Calculated properties

Task: estimate the transition-state theory on HSE06-D3(BJ)//r2SCAN+rVV10 result for the reaction O-H* + MoCp2H2 → O-MoH2(C5H5)* + CpH (MoCp2H2 = bis(cyclopentadienyl)dihydridomolybdenum) on non-crystalline HfO$_{2}$ with 6.7 surface OH groups per square nanometer (10 Pa gas pressure, 1.19 nm² cell) (remark: r2SCAN+rVV10 missed its lab check on sticking probabilities; an upper limit; one patch of a glass that a learned potential made).
Answer: log10 of the net rate per site in s⁻¹, ignoring competing reactions (150 °C) -15.1, log10 of the net rate per site in s⁻¹, ignoring competing reactions (250 °C) -9.9, log10 of the net rate per site in s⁻¹, ignoring competing reactions (350 °C) -7.5 and log10 of the net rate per site in s⁻¹, ignoring competing reactions (450 °C) -6.6